DFT results

Within DFT (PBEsol), HfO₂ (#137) (under uniaxial strain of +2% in the [001] direction) is found to have a theoretical lowest direct bandgap of 4.667 eV. In experiments on unstrained HfO2 (phase not stated), the smallest direct gap is 5.9 eV.